## antiperovskite AuCa3N, under uniaxial strain of +1.2% in the [001] direction
HSE06 results
lowest optical-branch frequency at the BZ center (negative for an imaginary mode): 68.08 1/cm

## Sn4Si3C (space group P3m1), +0.75% biaxial strain in the (0001) plane
PBEsol results
lowest optical-branch frequency at the BZ center (negative for an imaginary mode): 42.17 1/cm

## CrFe2Pd2 (space group I4/mmm)
PET-OMat-S (machine-learned potential) results
lowest optical-branch frequency at the BZ center (negative for an imaginary mode): 89.00 1/cm

## BiTaZn (space group I4/mmm)
HSE06 results
lowest optical-branch frequency at the BZ center (negative for an imaginary mode): 69.19 1/cm